Calculated properties

Compound, Case, Functional, Remark, Result
Be-doped wurtzite Zn0.67Mg0.33O with Be on 16.7% of cation sites, "no applied stress, one SQS realization with cell contents Zn24Mg16Be8O48", r²SCAN+rVV10, not checked against measurements, stiffened longitudinal acoustic velocity along c 7.27 km s⁻¹
bare (-111)-oriented monoclinic HfO2 surface, "ordered monolayer of the phosphonic acid C2H7O3P (R-PO(OH)2 → RPO3H* + H*, R = ethyl, H* on a surface anion), surface density 4.58 molecules per nm², 2 in each cell", r²SCAN+rVV10 on rev-vdW-DF2 geometries, "not checked against measurements; a proton has passed between the heads, so the equation gives their average form", reaction energy per molecule relative to the uncoated surface and gas-phase molecules (negative = favorable) -3.17 eV
interstitial O at the asymmetric 86° grain boundary (8 -9 1 5)/(4 -3 -1 -15) in hcp Ru, "site ranked 2 of 143 from the most stable by a learned potential, 0.97 solute atoms per nm²", LAK + Landauer transport, the same calculation in r2SCAN missed its lab check on pure metals' clean boundaries, additional specific resistance due to the solute 0.032 fΩ m²; area-normalized resistance 0.853 fΩ m²; R̄ (incident from (8 -9 1 5) grain) 55.5 %; R̄ (incident from (4 -3 -1 -15) grain) 61.3 %; Landauer–Büttiker conductance per unit area 0.6841 ×10¹⁵ S/m²
amorphous InGaZnO4 of low density (5.53 g/cm³), "Zn atom (bonded to 4 O at 1.84 to 2.15 Å), defect-free, quenched sample 3", LAK on r²SCAN geometries, such values missed their lab check; a learned potential made the glass, nuclear quadrupole coupling constant C_Q of ⁶⁷Zn -35.9 MHz
CF2C(O)O adsorbed on Ir(111), -, rev-vdW-DF2, -, sum of net atomic Bader charges over the adsorbate -0.77 e; ΔΦ_ads at an area of 1.03 nm² per adsorbate 0.27 eV; highest unscaled harmonic adsorbate frequency ω_max 1346 cm-1
atomic Si adsorbed on Ni/Si-terminated NiSi(111) precovered with 2.6 Si per nm², 1.54 nm² surface supercell, r²SCAN+rVV10//rev-vdW-DF2, the same calculation in rev-vdW-DF2 missed its lab check on clean surfaces; the clean surface's cell may differ in width, "E_ads − E_ads(clean surface), positive if weaker 1.14 eV"
gallium(III) nitride, "Ni_Ga center, charge 0, spin 3/2, about C3v symmetry, nucleus: Ga with 4 N at 1.95 Å, 5.51 Å from the atom with the most spin, mean of 3 alike", DD-PBE0 on HSE06 geometries, the isotropic part lacks core polarization, Fermi contact term for ⁶⁹Ga -0.96 MHz; ⁶⁹Ga anisotropic hyperfine parameter b (A∥ = a + 2b) 0.12 MHz
dissociative attachment process e + TaF3Cl2 → Cl + TaF3Cl⁻ in the gas phase, -, B2GP-PLYP-D3(BJ)//ωB97X-D3(BJ), not checked against measurements, thermochemical threshold Eth(0 K) 2.26 eV